Compound & System & Theory & Remark & Harmonic wave number of the lowest-energy mode in the band [1/cm] & Harmonic vibrational frequency of the band's highest mode [1/cm] \\
\hline
otherwise hydrogen-saturated 2×1 silicon (001) surface & band of the bend of GeH bonded to Ge and two Si (2 modes per cell) at the reacting site after the step AsH3(g) → AsH2* + H* (at the two atoms of one dimer (bare Ge and bare Ge)), computational cell 2.4 nm² in area & r2SCAN+rVV10 & the product may have lower forms & 555 & 574 \\